Experimentally, VS (B8, P63/mmc) has a formation enthalpy of -188 kJ/mol (298 K). MS2 predicts that MnP-type vanadium(II) sulfide (remark: doubtful: it includes the strain energy of another functional's geometry) has a formation enthalpy of -1.0 eV/atom.
MACE-MPA-0 (machine-learned potential) gives AlGa2BN2As2 (P3m1) a formation enthalpy of -0.2 eV/atom.
revPBE predicts that In4GaAlN6 (Cm) has a formation enthalpy of -0.2 eV/atom.
DFT (LDA) predicts that NiPtSi (I-4m2) (remark: doubtful: it includes the strain energy of another functional's geometry) has a formation enthalpy of -0.6 eV/atom.
Experimentally, CdF2 (Fm-3m) has a formation enthalpy of -697.1 kJ/mol (298 K). PET-MAD-S 1.6+D3(BJ) (machine-learned potential) gives cadmium difluoride (P4_2/mnm) a formation enthalpy of -2.5 eV/atom.
DFT-PBE predicts that ordered Sc0.8In0.2N (C2/m) has a formation enthalpy of -1.4 eV/atom.
DFT-PBE predicts that Al2GaRu2Pt (Cmmm) has a formation enthalpy of -0.7 eV/atom.
DFT-PBEsol gives Cd2La (P6/mmm) a formation enthalpy of -0.4 eV/atom.
DFT-PBEsol gives La2AgCuGe4 (P-4m2) a formation enthalpy of -0.4 eV/atom.
MACE-MPA-0 (machine-learned potential) predicts that WPbS2Te2 (P3m1) (remark: doubtful: it includes the strain energy of another functional's geometry) has a formation enthalpy of -0.2 eV/atom.
PBE+D3(BJ) predicts that ReTiS2Se2 (P3m1) has a formation enthalpy of -0.7 eV/atom.
PBE+U predicts that MnK3F5 (P4/mbm) has a formation enthalpy of -2.9 eV/atom.
DFT-PBE gives Dy2MnIr5B2 (P4/mbm) a formation enthalpy of -0.7 eV/atom.
DFT-r2SCAN gives GeBiSbTe4 (P2) (remark: doubtful: it includes the strain energy of another functional's geometry) a formation enthalpy of -0.1 eV/atom.
PET-MAD-S 1.6 (machine-learned potential) predicts that Nb2S5 (I4/mmm) has a formation enthalpy of -0.6 eV/atom.
DFT (LDA) gives Al2Cu5Pt (R-3m) (remark: doubtful: it includes the strain energy of another functional's geometry) a formation enthalpy of -0.3 eV/atom.
DFT-PBEsol gives Ga2AsN (Cm) a formation enthalpy of -0.3 eV/atom.
PBE+D3(BJ) gives ordered HfS1.5Se0.5 (P3m1) a formation enthalpy of -1.6 eV/atom.
RPBE gives CoPd2Si6 (P-3m1) (remark: doubtful: it includes the strain energy of another functional's geometry) a formation enthalpy of -0.2 eV/atom.
DFT-PBE predicts that NbHf3O8 (P-4m2) has a formation enthalpy of -3.1 eV/atom.
SevenNet-l3i5 (machine-learned potential) predicts that PbGeO2 (Cmc2_1) has a formation enthalpy of -1.1 eV/atom.
DFT-PBE predicts that ZrSiC2 (P3m1) (P3m1 order with 38% unlike pairs) has a formation enthalpy of 0.0 eV/atom.
DFT-PBEsol predicts that GaAl3As2Sb2 (P3m1) has a formation enthalpy of -0.2 eV/atom.
PET-OMAD-S (machine-learned potential) predicts that Si2CGe (P-4m2) has a formation enthalpy of 0.2 eV/atom.